transition-state theory on HSE06-D3(BJ)//r²SCAN+rVV10 run on amorphous SiO2 with 4.1 OH per nm², reaction O-H* + Hf(NMe2)4 → O-Hf(NMe2)3* + HNMe2 (Hf(NMe2)4 = tetrakis(dimethylamido)hafnium) at a full inhibitor layer of 2,2,6,6-tetramethyl-3,5-heptanedione (enol) (bound by Hthd + OH* → C11H19O2* + H2O; 1.4 per nm²), 1.45 nm² cell, gas at 10 Pa (remark: not checked against measurements; from a constrained structure, not a true saddle; one patch of a glass that a learned potential made; the reference layer relaxed to a lower form; the slab has a lower form; with estimated vibrations) finished: Arrhenius parameter Ea for the rate constant from the adsorbed state at 250 °C = 1.26 eV, common logarithm of the forward reaction rate coefficient (per second, from the adsorbed state) at 250 °C = -2.2, log10(k_rev/s⁻¹) at 250 °C = 4.8, base-10 logarithm of the reactive sticking coefficient, 250 °C = -13.8
transition-state theory on rev-vdW-DF2//r²SCAN+rVV10 run on a-HfO2 with an OH site density of 6.7 sites/nm², reaction O-H* + HfCp(NMe2)3 → O-Hf(C5H5)(NMe2)2* + HNMe2 (HfCp(NMe2)3 = (cyclopentadienyl)tris(dimethylamido)hafnium) at a full inhibitor layer of trichloro(propyl)silane (bound by Si(nPr)Cl3 + H* → SiC3H7Cl2* + HCl; 2.5 per nm²), less one molecule per cell,, 1.19 nm² surface unit cell, gas-phase pressure of 10 Pa (remark: not checked against measurements; a surface atom is drawn up, over an unknown barrier; from a constrained structure, not a true saddle; one patch of a glass that a learned potential made; the top may be a constrained point on the way into the layer; with estimated vibrations) finished: Arrhenius parameter Ea for the rate constant from the adsorbed state at 250 °C = 1.43 eV, common logarithm of the forward reaction rate coefficient (per second, from the adsorbed state) at 250 °C = -5.7, log10(k_rev/s⁻¹) at 250 °C = 5.7, base-10 logarithm of the reactive sticking coefficient, 250 °C = -16.5
transition-state theory on optB88-vdW//r²SCAN+rVV10 run on amorphous Si3N4 with surface densities of 4.3 NH2 and 4.3 NH per nm², reaction N-H* + Ru(tmm)(CO)3 → N-Ru(CO)3(tmm·H)* (Ru(tmm)(CO)3 = tricarbonyl(trimethylenemethane)ruthenium) at a full inhibitor layer of benzenethiol (bound by PhSH + NH2* → C6H5S* + NH3; 3.4 per nm²), less one molecule per cell,, 1.16 nm² surface unit cell, gas-phase pressure of 10 Pa (remark: not checked against measurements; its edge-sharing tetrahedra may be unusually reactive; one patch of a glass that a learned potential made; the slab has a lower form; with estimated vibrations) finished: Arrhenius parameter Ea for the rate constant from the adsorbed state at 250 °C = 1.37 eV, common logarithm of the forward reaction rate coefficient (per second, from the adsorbed state) at 250 °C = -0.1, log10(k_rev/s⁻¹) at 250 °C = 5.3, log10 of the gross forward rate per site in s⁻¹ at 250 °C, not corrected for the reverse reaction = -7.8
transition-state theory on optB88-vdW//r²SCAN+rVV10 run on pristine Ru(0001), reaction Ru(chd)(CO)3 → Ru(chd)(CO)2* + CO* (Ru(chd)(CO)3 = tricarbonyl(1,3-cyclohexadiene)ruthenium) at a full inhibitor layer of trimethoxy(propyl)silane (bound by Si(nPr)(OMe)3 → SiC6H15O3* + ½ H2; 1.9 per nm²), 1.57 nm² surface unit cell, gas-phase pressure of 10 Pa (remark: not checked against measurements; from a constrained structure, not a true saddle; the inhibitors move aside, over an unknown barrier; the rate leaves out the wait in a deeper state, so may be far too fast; the top may be a constrained point on the way into the layer; with estimated vibrations) finished: Arrhenius parameter Ea for the rate constant from the adsorbed state at 250 °C = 1.45 eV, common logarithm of the forward reaction rate coefficient (per second, from the adsorbed state) at 250 °C = -1.9, log10(k_rev/s⁻¹) at 250 °C = -10.6, base-10 logarithm of the reactive sticking coefficient, 250 °C = -13.0
transition-state theory on optB88-vdW//r²SCAN+rVV10 run on pristine W(110), reaction Hf(NMe2)4 → C8H23HfN4* + H* (by C-H scission; Hf(NMe2)4 = tetrakis(dimethylamido)hafnium) at a full inhibitor layer of HCOOH (bound by HCOOH → CHO2* + ½ H2; 7.4 per nm²), 1.48 nm² surface unit cell, gas-phase pressure of 10 Pa (remark: not checked against measurements; the inhibitors move aside, over an unknown barrier; with estimated vibrations) finished: Arrhenius parameter Ea for the rate constant from the adsorbed state at 250 °C = 1.25 eV, common logarithm of the forward reaction rate coefficient (per second, from the adsorbed state) at 250 °C = 1.1, log10(k_rev/s⁻¹) at 250 °C = 3.2, base-10 logarithm of the reactive sticking coefficient, 250 °C = -9.5
transition-state theory on r²SCAN+rVV10 run on a-Al2O3 with an OH site density of 7.2 sites/nm², reaction O-[C4H12NSi]* + WCl5 → O-WCl4* + [C4H12NSi]Cl at a full inhibitor layer of bis(dimethylamino)dimethylsilane (bound by SiMe2(NMe2)2 + H* → SiC4H12N* + C2H7N; 1.8 per nm²), 1.11 nm² surface unit cell, gas-phase pressure of 10 Pa (remark: not checked against measurements; from a constrained structure, not a true saddle; one patch of a glass that a learned potential made; the slab has a lower form; the true top may be higher; with estimated vibrations) finished: Arrhenius parameter Ea for the rate constant from the adsorbed state at 400 °C = 0.41 eV, log₁₀ of the Arrhenius prefactor for the surface reaction starting from the adsorbed state, in s⁻¹, at 400 °C = 13.2, common logarithm of the forward reaction rate coefficient (per second, from the adsorbed state) at 400 °C = 10.1, log10(k_rev/s⁻¹) at 400 °C = 7.9, base-10 logarithm of the reactive sticking coefficient, 400 °C = -2.1